DFT results

## amorphous In-Ga-Zn-O (In:Ga:Zn = 3:1:2), O atom (bonded to 2 In, 1 Ga and 1 Zn at 1.82 to 2.31 Å), melt-quench model no. 5, without defects
r²SCAN with semicore states results
remark: such values missed their lab check; a learned potential made the glass
electric quadrupole coupling constant C_Q of the O-17 nucleus: 2.97 MHz